First-principles data

## Pd<sub>7</sub>BiTe<sub>2</sub> (space group No. 139)
DFT-r2SCAN results
E<sub>f</sub>: -0.2 eV per atom

## Sr<sub>2</sub>Ni<sub>3</sub>IrSb<sub>4</sub> (space group No. 115)
DFT-r2SCAN results
E<sub>f</sub>: -0.6 eV per atom

## Y2Sc2CSb2 (space group I4/mmm)
DFT-r2SCAN results
E<sub>f</sub>: -1.1 eV per atom

## Ca2Au3 (space group P4/mbm)
DFT-r2SCAN results
E<sub>f</sub>: -0.8 eV per atom

## Ti<sub>2</sub>V<sub>2</sub>Co (space group No. 139)
DFT-r2SCAN results
E<sub>f</sub>: -0.2 eV per atom

## Cr<sub>3</sub>Rh<sub>4</sub>Ir (space group No. 139)
DFT-r2SCAN results
E<sub>f</sub>: -0.2 eV per atom

## HoRhGe (space group No. 62)
DFT-r2SCAN results
E<sub>f</sub>: -1.1 eV per atom

## NaSrLaH6 (space group P3)
DFT-r2SCAN results
E<sub>f</sub>: -0.6 eV per atom

## TiICl<sub>2</sub> (space group No. 2)
r2SCAN+U+rVV10 results
E<sub>f</sub>: -1.6 eV per atom

## Co<sub>5</sub>Zn (space group No. 12)
DFT-r2SCAN results
E<sub>f</sub>: 0.0 eV per atom

## TiFeRhSn (space group No. 216)
DFT-r2SCAN results
E<sub>f</sub>: -0.5 eV per atom

## Sm<sub>2</sub>UN<sub>4</sub> (space group No. 55)
DFT-r2SCAN results
E<sub>f</sub>: -1.8 eV per atom